Within ωB97X-D3(BJ), gaseous OsF⁻ (quintet, anion of: osmium monofluoride) is found to have a distance between Os and F of 2.007 Å. Within ωB97X-D3(BJ), gaseous OsF2⁺ (sextet, cation of: osmium difluoride) is found to have a center–ligand internuclear distance R(Os–F) of 1.838 Å and a F-Os-F bond angle of 180 °.